First-principles data

L10 NiFe, transition: Curie by PBE linear response, mean field → linear-response mean-field estimate of the Curie point 1391 K